- monoclinic Ca4Ag4Bi3Sb (space group No. 6): r²SCAN energy of mixing from CaAgSb and CaAgBi in the Pnma structure 1.798 meV/atom